CaSnO3, (110) slab, approximately 12 Å thick, indexed in the ordered unit cell, with Pb on the outermost Ca sites
functional: PBEsol
theoretical smallest direct gap: 2.285 eV

Sr4BiBr5 (C2/m, No. 12)
functional: MGGAC
theoretical smallest direct gap: 2.019 eV

(11-20)-oriented In5NP4 surface (R3m, No. 160), 6.1-Å-thick slab
functional: HISS
theoretical smallest direct gap: 1.849 eV

(1 1 0)-oriented B2CS surface (I-42d, No. 122), 7.3-Å-thick slab
functional: LDA
theoretical smallest direct gap: 0.843 eV

(1 0 1)-oriented Cs2SeF4Cl2 surface (I4/m, No. 87), 17.4-Å-thick slab
functional: HSE06
theoretical smallest direct gap: 4.005 eV

(1 0 0)-oriented Rb3Cd2Cl7 surface (I4/mmm, No. 139), 7.8-Å-thick slab
functional: vdW-DF3-opt1
theoretical smallest direct gap: 2.887 eV

In4NP3, (11-20) slab, roughly 10 Å in thickness, outermost P sites occupied by Sb
functional: HISS
theoretical smallest direct gap: 1.481 eV

(1 0 0)-oriented Cs2PtHgBr6 surface (I4/mmm, No. 139), 3.9-Å-thick slab
functional: HSE12
theoretical smallest direct gap: 2.763 eV

(0 1 0)-oriented Cd4ZnS3Se2 surface (Cm, No. 8), 4.1-Å-thick slab
functional: vdW-DF-cx
theoretical smallest direct gap: 2.398 eV

KScS2 (R-3m, No. 166)
functional: HISS
theoretical smallest direct gap: 4.324 eV

HgZn2S3 (P3m1), (11-20) surface, 3.9 Å film
functional: LDA
theoretical smallest direct gap: 2.480 eV

(11-20)-oriented Cs2PtF6 surface (P-3m1, No. 164), 9.3-Å-thick slab
functional: HSE06
theoretical smallest direct gap: 4.446 eV

TlHBr2 (I4/mcm, No. 140)
functional: HISS
theoretical smallest direct gap: 3.699 eV
hole mass (harmonic mean over directions): 0.583 m_e

GeO (Pca21, No. 29), two-dimensional (2D) nanosheet, 1-layer-thick film
functional: HSEsol
theoretical smallest direct gap: 4.474 eV
hole mass (harmonic mean over directions): 1.869 m_e

Sc5Ga2N7 (C2/m), (100) surface, 9.8 Å film
functional: HSE06
theoretical smallest direct gap: 2.054 eV

(0 1 0)-oriented K2PdS2 surface (Cmc21, No. 36), 17.2-Å-thick slab
functional: TASK
theoretical smallest direct gap: 1.051 eV

FrRbCu2Te2 (Cm), (010) surface, 6.5 Å film
functional: HSE06
theoretical smallest direct gap: 2.216 eV

(1 1 0)-oriented In2GaAs3 surface (C2221, No. 20), 5.7-Å-thick slab
functional: HSEsol
theoretical smallest direct gap: 1.127 eV

USeO5 (P21/m), sheet, 1 layer
functional: r2SCAN+D3(BJ)
theoretical smallest direct gap: 2.593 eV

Cd2HgSeTe2 (Cmc21), (010) surface, 11.7 Å film
functional: HSE12
theoretical smallest direct gap: 1.939 eV

(1 0 0)-oriented MgCdZn3Te5 surface (Imm2, No. 44), 6.6-Å-thick slab
functional: HSE06
theoretical smallest direct gap: 2.489 eV

(1 0 0)-oriented Tl2HSBr surface (P21/m, No. 11), 6.0-Å-thick slab
functional: HSEsol
theoretical smallest direct gap: 2.917 eV

ScNbN2 (P63/mmc, No. 194)
functional: HSE06
theoretical smallest direct gap: 0.466 eV

HgZn4Se2Te3 (R3m)
functional: r²SCAN
theoretical smallest direct gap: 0.217 eV